Calculated properties

Ga2Al3Sb5 (I-4m2) by vdW-DF3-opt1 -> formation energy from the elements -0.16 eV per atom
CsTlCu2BrCl3 (#1) by HSE (remark: doubtful: it relaxed to a cell whose proportions differ from the given one's by over 8%) -> formation energy from the elements -1.11 eV per atom
CaTc2O8 (#164) by vdW-DF2 -> formation energy from the elements -2.23 eV per atom
K2SnHfTe3Se (Pm) by SevenNet-l3i5 (machine-learned potential) -> formation energy from the elements -0.89 eV per atom
Sc3HfGa2C2 (P3m1) by LAK -> formation energy from the elements -0.66 eV per atom
Sr2CoAuC (#123) by r²SCAN -> formation energy from the elements -0.22 eV per atom
HfZr2N (#71) by optPBE-vdW -> formation energy from the elements -0.98 eV per atom
K3In2I5 (#139) by mBEEF -> formation energy from the elements -1.30 eV per atom
Mg2Sc2Pd (#139) by OFR2 -> formation energy from the elements -0.37 eV per atom
Pt8Ag (#139) by PET-OMat-S (machine-learned potential) -> formation energy from the elements 0.02 eV per atom
WNi2 (#71) by r²SCAN+rVV10 -> formation energy from the elements -0.04 eV per atom
RuPt7 (#225) by optB88-vdW (remark: doubtful: it includes the strain energy of another functional's geometry) -> formation energy from the elements 0.04 eV per atom
RbAlC2O6 (R-3) by SevenNet-0 (machine-learned potential) -> formation energy from the elements -1.97 eV per atom
ordered Mg0.8Zn0.2S0.4Te0.2Se0.4 (#8) by MACE-MPA-0 (machine-learned potential) -> formation energy from the elements -1.10 eV per atom
ordered PbGe0.25Sn0.75 (#215) by GGA-PBEsol -> formation energy from the elements 0.22 eV per atom
AuCuBr6 (R-3) by LAK (remark: doubtful: it includes the strain energy of another functional's geometry) -> formation energy from the elements -0.31 eV per atom
ScZr2Al6 (#191) by GGA-PBEsol -> formation energy from the elements -0.47 eV per atom
In2S2Se (Imm2) by PET-OMAD-S (machine-learned potential) -> formation energy from the elements -0.51 eV per atom
Ga4BSb5 (#44) by HSE (remark: doubtful: it includes the strain energy of another functional's geometry) -> formation energy from the elements -0.07 eV per atom
Sc3Ni6ZnIn2 (#71) by r²SCAN -> formation energy from the elements -0.44 eV per atom
BaLaRh2Ge2 (#99) by PET-OMAD-S (machine-learned potential) -> formation energy from the elements -0.76 eV per atom
LuCuGa (#194) by DFT-LDA -> formation energy from the elements -0.51 eV per atom
ordered Ba1.5Sr0.5Ag2Se3 (#8) by SevenNet-0 (machine-learned potential) -> formation energy from the elements -1.23 eV per atom
PbSi3Ge4 (#160) by BLYP -> formation energy from the elements 0.14 eV per atom
Sb5AlN3P3 (#156) by TM -> formation energy from the elements 0.26 eV per atom
BaCu2Ni (#160) by r²SCAN -> formation energy from the elements -0.01 eV per atom
Ti3VAl2N2 (P3m1) by r²SCAN+SOC -> formation energy from the elements -1.19 eV per atom
MgTiAuZn (#216) by PET-OMat-S (machine-learned potential) -> formation energy from the elements -0.34 eV per atom
Ti6NiAs2 (#189) by PET-OMat-S (machine-learned potential) -> formation energy from the elements -0.66 eV per atom
Cd3S2Se (#71) by MACE-MPA-0 (machine-learned potential) -> formation energy from the elements -0.50 eV per atom
Hf2MoPt (Fm-3m) by DFT-LDA -> formation energy from the elements -0.64 eV per atom
Ca2PBr (#166) by GGA-PBEsol -> formation energy from the elements -1.64 eV per atom